DFT (r2SCAN) predicts that an added F atom (bonded to 5 Ti at 2.27 to 2.34 Å; in the electrode's outer plane) at F on N's site (in the electrode's outer plane) in a stack of HfO2 (monoclinic, (010) orientation) between TiN(001) electrode layers (remark: one small model of the interface; the stack has a lower, rebuilt form) has a Bader charge of F (ground state) of -0.87 e.